- Ge vacancy near the SiO2/relaxed Si0.25Ge0.75(001) interface, d_int = 2.1 Å in Si0.25Ge0.75 (interface #2), 1NN shell: 2 Ge, 2 Si: TASK (remark: one site in one model; shallow levels aren't counted; the carrier is trapped on other atoms nearby) stable charge with the Fermi level at the VBM of Si0.25Ge0.75 0.00 e, stable charge with the Fermi level at the CBM of Si0.25Ge0.75 -2 e